First-principles data

According to PBEsol on r2SCAN geometries, W solute in Al (space group Fm-3m) (remark: the same calculation in r2SCAN missed its lab check on differences between solutes) has an equilibrium activation energy of diffusion by vacancies, from its most stable site of 3.15 eV.
At the DFT-r2SCAN level, dissolved Hf in Zr (space group P63/mmc) (remark: this method missed its lab check on differences between solutes) shows an equilibrium activation energy of diffusion by vacancies, from its most stable site of 3.23 eV.
According to optB86b-vdW on r2SCAN geometries, Ni solute in W (space group Pm-3n) (remark: the same calculation in r2SCAN missed its lab check on differences between solutes) has an equilibrium activation energy of diffusion by vacancies, from its most stable site of 6.28 eV.